Relaxed structures from a DFT study of interstitial O near the interface of SiO2 on Si0.75Ge0.25(001) strained to Si

They can include metastable forms and reference structures, such as a clean host or a free molecule. Learned potentials proposed many of the starting structures, and made any amorphous part.

A periodic cell (Ge20H6O70Si113, charge -1, net moment 1 μB), relaxed in r2SCAN:
209
Lattice="10.8886 0 0 0 10.8886 0 0.5327 0.1803 30.2467" pbc="T T T"
O 2.958 8.185 0.034
O 8.368 2.802 0.243
Si 1.955 6.919 0.3
Si 4.494 4.061 0.593
Si 3.994 9.337 0.626
Si 1.303 1.307 0.707
Si 7.306 1.634 0.752
Si 7.438 7.419 0.787
Si 9.051 9.197 0.789
Si 9.464 3.876 0.885
O 0.655 7.356 1.121
Si 2.939 5.376 1.788
Si 2.824 0.038 1.961
Si 8.305 5.582 2.027
Si 5.588 8.242 1.983
Si 8.261 0.042 2.135
Si 5.71 2.755 2.054
Si 0.06 2.641 2.169
Si 10.757 8.348 2.154
Si 4.199 1.423 3.317
Si 1.516 4.127 3.274
Si 4.202 6.805 3.257
Si 6.979 4.181 3.41
Si 1.449 9.602 3.372
Si 6.832 9.608 3.446
Si 9.617 1.339 3.536
Si 9.58 6.873 3.521
Si 2.845 8.188 4.648
Si 2.862 2.803 4.687
Ge 5.469 0.059 4.813
Si 8.297 2.801 4.789
Ge 0.128 5.441 4.752
Ge 5.508 5.474 4.758
Si 8.21 8.253 4.806
Ge 0.105 10.87 4.87
Ge 1.518 6.86 6.14
Si 4.12 9.516 6.149
Ge 1.512 1.448 6.163
Ge 6.917 1.446 6.187
Si 4.166 4.101 6.163
Si 9.652 4.09 6.191
Ge 6.886 6.87 6.204
Si 9.587 9.523 6.226
Si 2.845 5.464 7.547
Si 8.286 5.453 7.531
Si 10.979 8.179 7.538
Si 2.821 10.897 7.533
Si 5.523 2.785 7.555
Si 10.988 2.757 7.57
Si 5.485 8.221 7.563
Si 8.266 10.919 7.568
Si 4.163 1.403 8.873
Si 9.612 1.403 8.928
Si 1.492 4.09 8.904
Si 6.932 4.104 8.903
Si 9.626 6.82 8.889
Si 4.161 6.851 8.932
Si 1.457 9.536 8.89
Si 6.89 9.555 8.906
Si 8.267 8.181 10.224
Si 2.857 2.753 10.272
Si 8.274 2.77 10.298
Ge 10.975 5.422 10.275
Ge 5.543 5.451 10.293
Si 2.813 8.221 10.285
Ge 5.495 10.928 10.277
Ge 10.96 10.872 10.296
Ge 1.506 1.383 11.681
Ge 6.869 1.434 11.71
Si 4.193 4.075 11.699
Si 9.63 4.079 11.711
Ge 1.486 6.809 11.685
Ge 6.951 6.846 11.701
Si 9.566 9.483 11.654
Si 4.136 9.582 11.689
Si 11.009 2.729 13.047
Si 10.903 8.114 13.01
Si 5.526 8.247 12.996
Si 8.195 10.831 12.988
Si 2.884 5.437 13.068
Si 8.307 5.44 13.098
Si 2.829 10.913 13.136
Si 5.504 2.79 13.165
Si 9.579 1.295 14.25
Si 1.393 9.435 14.313
Si 1.531 4.061 14.407
Si 4.242 6.893 14.369
Si 6.852 9.534 14.429
Si 6.952 4.138 14.501
Si 9.619 6.809 14.499
Si 4.154 1.427 14.561
Si 10.87 10.755 15.581
Si 8.347 2.654 15.702
Si 2.779 8.162 15.698
Ge 11.063 5.415 15.815
Ge 5.744 5.743 15.838
Si 8.25 8.23 15.801
Si 3 2.98 15.943
Ge 5.547 10.92 15.908
O 1.054 0.891 16.29
Si 10.052 3.619 16.981
Si 7.271 1.163 17.149
Si 4.184 4.608 17.08
Si 1.791 6.577 17.115
Si 3.931 9.606 17.101
Si 9.395 9.765 17.096
Si 0.788 2.009 17.431
O 2.294 2.627 17.45
Ge 6.921 7.18 17.49
O 3.004 5.611 17.655
O 8.343 10.91 17.659
H 3.006 10.521 17.827
O 4.992 3.985 18.354
H 9.637 3.977 18.35
O 1.089 7.226 18.436
O 9.971 8.98 18.426
O 6.777 2.011 18.459
Si 5.328 8.556 18.604
O 11.183 1.202 18.75
Si 6.3 3.416 19.102
O 7.531 4.48 19.141
O 9.578 6.428 19.193
Si 10.617 7.684 19.165
Si 7.994 6.035 19.368
O 5.93 9.85 19.45
O 4.767 7.526 19.769
Si 10.916 1.244 20.336
O 5.836 3.132 20.611
O 9.329 1.185 20.717
O 11.04 8.147 20.66
O 0.666 2.622 20.86
Si 5.641 10.411 20.943
O 4.652 0.796 21.004
O 7.737 6.323 20.964
O 0.705 10.793 20.965
O 3.252 2.971 21.242
Si 4.574 7.673 21.373
Si 4.714 2.349 21.46
O 1.594 4.982 21.61
Si 10.947 9.451 21.61
O 7.043 10.889 21.563
O 3.047 7.277 21.727
Si 8.596 0.258 21.837
Si 1.77 3.361 21.768
O 4.937 9.205 21.78
O 9.368 9.724 21.877
O 5.526 6.678 22.214
Si 7.023 6.107 22.406
Si 2.333 6.079 22.543
O 6.997 4.547 22.87
O 5.214 2.519 22.993
O 0.823 9.179 23
O 8.726 0.976 23.269
O 1.482 2.842 23.268
O 3.468 5.245 23.341
O 7.731 6.96 23.59
O 1.341 6.696 23.652
Si 6.21 3.491 23.829
H 1.931 3.252 24.015
Si 0.691 8.079 24.175
O 10.037 7.792 24.46
Si 8.081 1.188 24.727
O 7.202 2.548 24.687
O 5.338 4.355 24.883
Si 3.913 5.101 24.878
Si 8.621 7.215 24.917
O 7.188 10.773 25.137
O 2.74 4.173 25.519
O 1.399 8.611 25.508
O 4.039 6.549 25.572
O 8.809 5.801 25.698
O 9.31 1.388 25.752
O 7.988 8.34 25.905
O 5.474 8.801 25.948
H 2.835 10.6 26.115
Si 6.916 9.532 26.158
O 0.841 2.474 26.262
Si 4.578 7.635 26.653
Si 2.169 9.422 26.68
Si 10.22 2.172 26.823
Si 2.079 3.384 26.771
O 9.503 3.6 27.143
Si 9.084 5.175 27.17
O 3.295 8.399 27.283
O 3.247 2.51 27.454
O 5.378 4.133 27.599
O 5.467 6.8 27.733
O 6.995 10.155 27.657
O 1.54 4.441 27.829
O 10.32 6.016 27.834
O 1.104 9.913 27.799
O 5.505 1.444 27.924
O 7.707 5.341 28.003
O 10.389 1.171 28.089
Si 4.66 2.794 28.189
Si 6.12 5.415 28.29
Si 6.266 0.252 28.724
Si 0.695 5.474 28.716
Si 11.05 10.756 28.817
O 1.806 6.572 29.147
O 9.929 9.77 29.448
H 7.677 7.345 29.602
O 5.204 10.266 29.574
O 7.342 0.99 29.669
O 4.463 3.108 29.767
O 5.87 5.311 29.892
H 2.361 2.438 29.965
O 10.941 4.686 29.956
O 1.007 0.36 30.093

A periodic cell (Ge20H6O70Si113, charge -1, net moment 1 μB), relaxed in r2SCAN:
209
Lattice="10.8886 0 0 0 10.8886 0 0.5327 0.1803 30.2467" pbc="T T T"
O 2.883 8.121 0.143
O 8.328 2.706 0.243
Si 8.912 9.224 0.523
Si 4.459 4.067 0.643
Si 3.951 9.284 0.645
Si 1.256 1.241 0.701
Si 1.802 6.973 0.655
Si 7.389 7.37 0.706
Si 7.234 1.586 0.776
Si 9.454 3.765 0.832
O 10.397 8.727 0.935
Si 2.911 5.321 1.886
Si 8.347 5.54 1.94
Si 5.585 8.185 1.966
Si 2.811 10.88 1.965
Si 5.704 2.753 2.082
Si 0.341 8.002 2.146
Si 8.258 10.862 2.082
Si 0.061 2.595 2.173
Si 4.216 1.371 3.313
Si 1.529 4.028 3.332
Si 4.243 6.745 3.291
Si 7.044 4.146 3.394
Si 9.711 6.756 3.425
Si 1.561 9.52 3.437
Si 6.878 9.526 3.415
Si 9.632 1.25 3.504
Si 2.899 2.722 4.718
Si 2.939 8.13 4.715
Si 8.323 8.174 4.716
Si 8.339 2.735 4.771
Ge 0.16 5.354 4.784
Ge 5.578 5.421 4.763
Ge 0.139 10.799 4.847
Ge 5.517 10.879 4.785
Ge 1.556 6.799 6.149
Ge 1.54 1.372 6.167
Ge 6.948 1.391 6.168
Si 4.215 4.049 6.159
Si 9.68 4.013 6.203
Ge 6.981 6.828 6.167
Si 4.2 9.473 6.181
Si 9.63 9.454 6.202
Si 2.892 5.409 7.548
Si 8.329 5.398 7.529
Si 11.019 8.127 7.537
Si 2.864 10.842 7.541
Si 8.306 10.86 7.544
Si 0.144 2.693 7.576
Si 5.564 2.731 7.55
Si 5.575 8.169 7.556
Si 9.646 1.346 8.92
Si 4.199 1.36 8.874
Si 1.534 4.041 8.903
Si 6.968 4.057 8.899
Si 4.217 6.808 8.914
Si 9.666 6.77 8.888
Si 1.497 9.484 8.891
Si 6.944 9.514 8.909
Si 8.314 8.138 10.224
Si 2.896 2.712 10.275
Si 8.312 2.724 10.289
Ge 5.582 5.408 10.289
Ge 11.017 5.379 10.273
Si 2.864 8.175 10.275
Ge 11 10.826 10.293
Ge 5.535 10.886 10.271
Ge 1.538 1.347 11.678
Ge 6.902 1.4 11.706
Si 4.226 4.043 11.697
Si 9.663 4.042 11.705
Ge 1.526 6.773 11.679
Ge 6.984 6.811 11.697
Si 9.604 9.446 11.654
Si 4.17 9.546 11.684
Si 11.042 2.699 13.043
Si 10.941 8.082 13.006
Si 5.558 8.216 12.994
Si 8.231 10.799 12.982
Si 2.92 5.405 13.066
Si 8.341 5.408 13.093
Si 2.863 10.881 13.132
Si 5.538 2.763 13.16
Si 9.608 1.27 14.244
Si 1.42 9.412 14.311
Si 1.558 4.039 14.404
Si 4.269 6.868 14.367
Si 6.88 9.512 14.424
Si 6.979 4.117 14.499
Si 9.646 6.786 14.494
Si 4.184 1.406 14.554
Si 10.897 10.736 15.578
Si 8.375 2.633 15.692
Si 2.804 8.139 15.694
Ge 11.092 5.399 15.81
Ge 5.771 5.726 15.84
Si 8.274 8.209 15.797
Si 3.029 2.961 15.938
Ge 5.579 10.906 15.9
O 1.072 0.872 16.297
Si 10.073 3.609 16.97
Si 7.299 1.152 17.148
Si 4.209 4.592 17.079
Si 1.814 6.56 17.121
Si 3.949 9.601 17.08
Si 9.417 9.748 17.087
Si 0.809 2.004 17.425
O 2.32 2.613 17.443
Ge 6.934 7.181 17.494
O 3.027 5.591 17.656
O 8.366 10.893 17.655
H 3.02 10.521 17.795
H 9.644 3.968 18.335
O 5.018 3.972 18.354
O 1.108 7.207 18.444
O 9.997 8.967 18.415
O 6.815 2.012 18.455
Si 5.332 8.569 18.599
O 11.195 1.222 18.753
Si 6.328 3.411 19.105
O 7.55 4.486 19.161
O 9.593 6.422 19.199
Si 10.636 7.676 19.166
Si 8.005 6.045 19.372
O 5.908 9.875 19.444
O 4.752 7.545 19.76
Si 10.915 1.264 20.336
O 5.857 3.12 20.61
O 9.325 1.205 20.706
O 11.043 8.157 20.66
O 0.661 2.635 20.88
Si 5.623 10.433 20.941
O 4.636 0.819 21.028
O 7.735 6.372 20.959
O 0.701 10.808 20.954
O 3.253 3.015 21.202
Si 4.551 7.696 21.363
Si 4.704 2.381 21.457
O 7.033 10.905 21.549
O 1.574 5.003 21.615
Si 10.939 9.47 21.598
O 3.022 7.306 21.714
Si 8.585 0.278 21.823
Si 1.778 3.383 21.767
O 4.919 9.226 21.773
O 9.359 9.745 21.861
O 5.508 6.703 22.198
Si 7.011 6.151 22.395
Si 2.306 6.113 22.538
O 6.994 4.587 22.841
O 5.172 2.594 22.996
O 0.811 9.212 22.992
O 8.703 1.002 23.254
O 1.536 2.853 23.271
O 3.454 5.295 23.332
O 1.303 6.728 23.64
O 7.693 7.001 23.596
Si 6.191 3.558 23.813
H 1.982 3.267 24.018
Si 0.655 8.114 24.163
O 9.993 7.853 24.437
Si 8.066 1.255 24.709
O 7.178 2.607 24.662
O 5.355 4.458 24.87
Si 3.921 5.19 24.866
Si 8.579 7.293 24.919
O 7.164 10.855 25.149
O 2.776 4.258 25.535
O 4.02 6.65 25.534
O 1.349 8.641 25.503
O 9.314 1.514 25.698
O 8.785 5.911 25.746
O 7.933 8.425 25.888
O 5.414 8.878 25.982
H 2.764 10.647 26.119
Si 6.86 9.611 26.16
O 0.752 2.791 26.291
Si 4.506 7.707 26.667
Si 2.088 9.472 26.68
Si 10.158 2.336 26.797
Si 2.023 3.636 26.82
O 9.358 3.698 27.162
Si 8.975 5.272 27.223
O 3.206 8.445 27.298
O 3.07 2.669 27.577
O 5.268 4.156 27.635
O 6.916 10.234 27.655
O 1.599 4.858 27.775
O 5.338 6.841 27.765
O 0.995 9.97 27.767
O 10.38 1.318 28.025
O 5.303 1.44 27.954
O 7.568 5.412 27.994
O 10.162 6.089 27.997
Si 4.534 2.832 28.246
Si 5.993 5.455 28.315
Si 6.122 0.263 28.731
Si 10.932 10.859 28.74
Si 0.578 5.55 28.821
O 9.66 9.972 29.233
O 5.107 10.188 29.549
O 1.411 6.691 29.602
H 7.549 7.243 29.557
O 7.166 1.008 29.7
O 4.421 3.112 29.835
O 10.922 4.411 29.818
O 5.778 5.338 29.921
H 2.395 2.347 29.991
O 0.859 0.41 30.053

A periodic cell (Ge20H6O70Si113, charge -2), relaxed in r2SCAN:
209
Lattice="10.8886 0 0 0 10.8886 0 0.5327 0.1803 30.2467" pbc="T T T"
O 8.439 2.54 0.095
O 2.77 8.174 0.139
Si 9.678 3.513 0.542
Si 3.88 9.307 0.64
Si 7.287 1.535 0.741
Si 4.425 4.145 0.673
Si 1.645 7.06 0.651
Si 1.353 1.229 0.751
Si 7.382 7.508 0.814
Si 9.136 9.141 0.77
O 9.106 4.982 0.903
Si 2.843 5.429 1.9
Si 5.746 2.799 2.036
Si 0.081 8.216 1.985
Si 5.525 8.28 1.984
Si 2.85 10.898 2.025
Si 8.24 5.741 2.086
Si 8.294 10.863 2.13
Si 0.102 2.567 2.17
Si 4.246 1.444 3.313
Si 1.505 4.084 3.32
Si 4.206 6.814 3.302
Si 7.031 4.181 3.408
Si 1.466 9.55 3.376
Si 6.843 9.592 3.448
Si 9.607 1.317 3.53
Si 9.694 6.909 3.473
Si 2.89 2.781 4.695
Si 2.863 8.185 4.686
Ge 5.5 0.063 4.817
Si 8.32 2.795 4.792
Ge 0.127 5.422 4.767
Ge 5.546 5.469 4.758
Si 8.28 8.261 4.764
Ge 0.115 10.846 4.852
Ge 1.538 1.421 6.158
Ge 6.943 1.448 6.2
Si 4.191 4.094 6.163
Si 9.662 4.076 6.209
Ge 1.536 6.84 6.156
Ge 6.953 6.87 6.18
Si 4.149 9.519 6.161
Si 9.604 9.523 6.234
Si 8.302 5.438 7.54
Si 5.529 8.213 7.543
Si 10.989 8.166 7.537
Si 2.84 10.88 7.542
Si 11.011 2.738 7.563
Si 5.534 2.779 7.56
Si 2.871 5.445 7.553
Si 8.286 10.91 7.573
Si 4.177 1.396 8.876
Si 9.631 1.4 8.925
Si 1.516 4.071 8.901
Si 6.949 4.091 8.906
Si 4.192 6.848 8.916
Si 9.64 6.812 8.892
Si 1.477 9.516 8.887
Si 6.915 9.544 8.906
Si 8.283 8.17 10.222
Si 2.871 2.738 10.274
Si 8.292 2.758 10.291
Ge 5.554 5.437 10.29
Ge 10.99 5.403 10.267
Si 2.836 8.207 10.272
Ge 5.508 10.913 10.273
Ge 10.972 10.852 10.288
Ge 1.517 1.368 11.678
Ge 6.888 1.424 11.709
Si 4.204 4.06 11.699
Si 9.642 4.066 11.709
Ge 1.509 6.794 11.678
Ge 6.965 6.836 11.701
Si 9.579 9.467 11.655
Si 4.144 9.569 11.686
Si 11.015 2.715 13.038
Si 10.915 8.099 12.999
Si 5.531 8.235 12.989
Si 8.21 10.811 12.982
Si 2.897 5.414 13.064
Si 8.319 5.423 13.091
Si 2.84 10.894 13.129
Si 5.51 2.776 13.159
Si 9.59 1.279 14.242
Si 1.403 9.42 14.306
Si 1.54 4.042 14.399
Si 4.249 6.879 14.361
Si 6.859 9.521 14.421
Si 6.962 4.122 14.492
Si 9.628 6.798 14.488
Si 4.159 1.416 14.551
Si 10.874 10.736 15.57
Si 8.356 2.637 15.689
Si 2.786 8.147 15.69
Ge 11.068 5.397 15.803
Ge 5.75 5.727 15.829
Si 8.255 8.216 15.789
Si 3.006 2.965 15.933
Ge 5.552 10.908 15.898
O 1.054 0.862 16.303
Si 10.056 3.604 16.971
Si 7.279 1.151 17.139
Si 4.19 4.594 17.07
Si 1.797 6.558 17.102
Si 3.935 9.595 17.094
Si 9.396 9.751 17.081
Si 0.793 1.998 17.424
O 2.301 2.612 17.446
Ge 6.922 7.174 17.484
O 3.01 5.595 17.652
O 8.347 10.895 17.657
H 3.011 10.506 17.828
H 9.634 3.957 18.341
O 4.997 3.975 18.354
O 1.095 7.209 18.427
O 9.975 8.967 18.416
O 6.794 2.008 18.452
Si 5.332 8.553 18.6
O 11.195 1.211 18.762
Si 6.307 3.408 19.095
Si 10.621 7.668 19.145
O 7.531 4.479 19.165
O 9.583 6.411 19.183
Si 7.995 6.038 19.361
O 5.921 9.851 19.459
O 4.774 7.525 19.775
Si 10.913 1.241 20.34
O 5.84 3.111 20.604
O 11.04 8.129 20.645
O 9.324 1.184 20.714
O 0.66 2.608 20.897
O 4.638 0.792 21.031
O 7.753 6.356 20.961
Si 5.632 10.411 20.95
O 0.689 10.78 20.968
O 3.254 2.975 21.241
Si 4.58 7.67 21.376
Si 4.714 2.352 21.463
O 1.588 4.973 21.628
Si 10.923 9.432 21.589
O 7.029 10.906 21.573
O 3.051 7.274 21.729
Si 8.59 0.249 21.826
Si 1.776 3.351 21.786
O 4.937 9.202 21.791
O 9.339 9.702 21.836
O 5.54 6.683 22.219
Si 7.043 6.119 22.4
Si 2.336 6.076 22.546
O 7.033 4.548 22.827
O 5.215 2.55 22.996
O 0.772 9.158 22.992
O 8.753 0.942 23.269
O 1.518 2.829 23.29
O 3.49 5.248 23.322
O 7.734 6.949 23.613
O 1.343 6.692 23.656
Si 6.244 3.512 23.804
H 2.021 3.202 24.024
Si 0.671 8.068 24.176
O 10.029 7.762 24.511
Si 8.11 1.199 24.721
O 7.236 2.562 24.652
O 5.412 4.415 24.86
Si 3.957 5.104 24.854
Si 8.594 7.224 24.96
O 7.188 10.805 25.142
O 2.842 4.091 25.465
O 1.394 8.64 25.481
O 4.018 6.551 25.554
O 9.35 1.426 25.729
O 8.759 5.836 25.787
O 7.947 8.377 25.906
O 5.426 8.813 25.901
Si 6.858 9.56 26.145
H 2.835 10.615 26.111
O 0.754 2.747 26.371
Si 4.535 7.652 26.63
Si 2.149 9.443 26.666
Si 2.055 3.608 26.797
Si 10.168 2.242 26.861
O 9.309 3.585 27.18
Si 8.964 5.171 27.257
O 3.25 8.398 27.273
O 3.068 2.676 27.635
O 5.262 4.168 27.649
O 1.694 4.971 27.577
O 6.854 10.192 27.637
O 5.411 6.844 27.729
O 1.078 9.932 27.77
O 5.32 1.463 27.991
O 10.173 5.951 28.018
O 10.386 1.186 28.067
O 7.582 5.351 28.057
Si 4.54 2.849 28.287
Si 6.004 5.457 28.335
Si 6.089 0.229 28.737
Si 0.65 5.425 28.737
Si 11.043 10.777 28.805
O 9.917 9.793 29.426
O 11.179 4.037 29.504
O 5.024 10.184 29.518
O 1.374 6.572 29.604
H 7.67 7.314 29.646
O 7.167 0.897 29.721
O 4.431 3.161 29.865
O 5.74 5.408 29.931
H 2.453 2.359 30.049
O 1.02 0.357 30.072

A periodic cell (Ge20H6O70Si113), relaxed in HSE06:
209
Lattice="10.8886 0 0 0 10.8886 0 0.5327 0.1803 30.2467" pbc="T T T"
O 2.736 8.356 0.048
O 8.389 2.757 0.251
Si 1.484 7.337 0.328
Si 3.914 9.377 0.602
Si 1.298 1.316 0.716
Si 7.323 1.595 0.739
Si 4.527 4.027 0.69
Si 9.464 3.874 0.831
O 2.075 5.922 0.829
Si 7.457 7.402 0.775
Si 9.139 9.146 0.753
Si 5.555 8.215 1.916
Si 0.085 8.265 1.949
Si 2.836 0.072 1.981
Si 2.981 5.219 1.999
Si 8.32 5.557 2.002
Si 5.792 2.722 2.099
Si 8.303 10.872 2.089
Si 0.064 2.655 2.159
Si 4.254 1.398 3.339
Si 4.237 6.783 3.286
Si 1.491 9.568 3.336
Si 1.54 4.001 3.403
Si 7.034 4.167 3.433
Si 9.743 6.819 3.363
Si 6.857 9.551 3.381
Si 9.63 1.312 3.497
Si 2.882 8.179 4.654
Si 8.321 8.194 4.687
Si 2.919 2.713 4.768
Si 8.344 2.768 4.795
Ge 0.171 5.414 4.762
Ge 5.558 5.452 4.77
Ge 0.136 10.839 4.823
Ge 5.534 10.897 4.795
Ge 1.556 6.839 6.134
Ge 6.981 6.848 6.148
Si 4.172 9.494 6.144
Ge 1.539 1.366 6.179
Ge 6.952 1.413 6.173
Si 4.213 4.08 6.177
Si 9.694 4.066 6.19
Si 9.622 9.489 6.174
Si 2.886 5.45 7.547
Si 8.329 5.43 7.525
Si 5.565 8.193 7.526
Si 11.014 8.161 7.519
Si 2.866 10.851 7.55
Si 8.311 10.889 7.542
Si 0.152 2.726 7.563
Si 5.572 2.756 7.555
Si 4.202 1.38 8.869
Si 9.654 1.371 8.913
Si 1.533 4.071 8.897
Si 6.972 4.083 8.899
Si 4.224 6.832 8.909
Si 9.669 6.798 8.876
Si 1.49 9.501 8.891
Si 6.933 9.538 8.889
Si 8.308 8.164 10.211
Si 2.9 2.738 10.265
Si 8.316 2.744 10.289
Ge 5.589 5.436 10.284
Ge 11.018 5.408 10.267
Si 2.862 8.192 10.275
Ge 5.541 10.91 10.267
Ge 11.009 10.857 10.289
Si 9.607 9.471 11.637
Ge 1.546 1.37 11.67
Ge 6.905 1.416 11.702
Si 4.232 4.066 11.686
Si 9.667 4.066 11.695
Ge 1.525 6.789 11.678
Ge 6.989 6.833 11.688
Si 4.173 9.567 11.673
Si 11.048 2.718 13.032
Si 10.942 8.107 13.003
Si 5.56 8.234 12.983
Si 8.238 10.818 12.979
Si 2.925 5.425 13.062
Si 8.343 5.429 13.085
Si 2.868 10.902 13.125
Si 5.544 2.783 13.154
Si 9.621 1.288 14.236
Si 1.425 9.436 14.308
Si 1.56 4.051 14.391
Si 4.273 6.885 14.358
Si 6.883 9.523 14.411
Si 4.188 1.42 14.546
Si 6.983 4.135 14.49
Si 9.646 6.801 14.487
Si 10.897 10.75 15.579
Si 8.382 2.648 15.676
Si 2.81 8.156 15.684
Ge 11.095 5.407 15.79
Ge 5.772 5.74 15.829
Si 8.255 8.207 15.791
Si 3.019 2.967 15.929
Ge 5.585 10.916 15.881
O 1.058 0.865 16.333
Si 10.078 3.616 16.955
Si 7.303 1.163 17.126
Si 4.204 4.597 17.061
Si 1.814 6.57 17.101
Si 3.96 9.618 17.069
Si 9.406 9.746 17.067
Si 0.808 2.009 17.449
O 2.314 2.623 17.425
Ge 6.922 7.179 17.498
O 3.025 5.602 17.623
O 8.37 10.904 17.62
H 3.028 10.546 17.764
O 5.018 3.977 18.324
H 9.63 4.002 18.304
O 6.804 2.019 18.419
O 1.093 7.207 18.411
O 9.99 8.955 18.379
Si 5.317 8.574 18.604
O 11.213 1.262 18.797
Si 6.313 3.406 19.089
O 7.539 4.474 19.137
Si 10.625 7.671 19.142
O 9.583 6.419 19.172
Si 8.005 6.024 19.367
O 5.912 9.858 19.454
O 4.7 7.557 19.74
Si 10.916 1.252 20.379
O 5.83 3.106 20.583
O 11.035 8.148 20.629
O 9.324 1.188 20.722
O 4.635 0.795 21.021
O 0.66 2.603 20.962
O 7.744 6.328 20.951
Si 5.621 10.412 20.952
O 0.686 10.779 20.975
O 3.252 2.978 21.253
Si 4.534 7.678 21.351
Si 4.71 2.351 21.461
Si 10.909 9.436 21.594
O 7.024 10.896 21.561
O 1.586 4.961 21.691
O 3.022 7.265 21.732
Si 8.579 0.251 21.827
Si 1.786 3.344 21.838
O 4.912 9.201 21.771
O 9.328 9.707 21.824
O 5.505 6.672 22.143
Si 7.001 6.131 22.382
Si 2.331 6.081 22.588
O 6.976 4.583 22.869
O 5.222 2.543 22.984
O 0.731 9.149 23.005
O 8.735 0.942 23.268
O 1.563 2.809 23.341
O 3.48 5.275 23.389
O 7.667 7.023 23.557
O 1.346 6.71 23.692
Si 6.208 3.516 23.825
H 1.994 3.238 24.084
Si 0.625 8.062 24.19
O 9.993 7.693 24.49
O 7.228 2.577 24.649
Si 8.099 1.218 24.715
O 5.337 4.345 24.908
Si 3.934 5.132 24.921
Si 8.528 7.229 24.91
O 7.184 10.83 25.155
O 1.293 8.652 25.516
O 2.755 4.243 25.598
O 4.094 6.584 25.591
O 9.343 1.454 25.72
O 8.582 5.802 25.689
O 7.942 8.394 25.881
O 5.438 8.857 26.001
H 2.797 10.619 26.032
Si 6.883 9.589 26.162
O 0.726 2.787 26.437
Si 2.109 9.474 26.639
Si 4.53 7.692 26.686
Si 10.127 2.274 26.863
Si 2.006 3.654 26.903
O 9.262 3.613 27.181
Si 8.872 5.189 27.159
O 3.212 8.437 27.257
O 3.061 2.695 27.666
O 5.221 4.205 27.686
O 6.939 10.239 27.653
O 1.595 4.898 27.839
O 10.098 6.051 27.781
O 5.341 6.879 27.843
O 1.083 10.029 27.762
O 5.348 1.489 27.94
O 7.541 5.388 28.042
O 10.321 1.232 28.094
Si 4.545 2.851 28.28
Si 5.972 5.479 28.37
Si 6.171 0.31 28.707
Si 11.379 5.7 28.704
Si 11.018 10.826 28.792
O 1.147 7.077 29.254
O 9.927 9.803 29.428
H 7.745 7.298 29.59
O 5.146 10.282 29.559
O 7.239 1.049 29.661
O 4.491 3.077 29.882
O 10.863 4.704 29.862
H 2.397 2.453 30.015
O 5.776 5.352 29.98
O 0.976 0.414 30.079
